Simulation summary

Formula	Symmetry	Functional	Result
lutetium(III) selenide	C2/m	DFT (r2SCAN)	cell volume per atom 27 Å3/atom
B4InN5	Imm2	PET-OMat-S (machine-learned potential)	K0 290 GPa